Simulation summary

ordered Na0.5Li0.5H (R-3m) | DFT-r2SCAN | electron mass (in the ab plane) 0.83 m_e | electron mass (along c) 0.57 m_e
K3Th2NpN6 (C2/m) | DFT-r2SCAN | electron mass (at 5° from the normal to the ab plane) 38 m_e